Calculated properties

r²SCAN+rVV10 run on CsBaNb22Bi4 [P4mm, no. 99] finished: formation energy from the elements = -0.06 eV atom⁻¹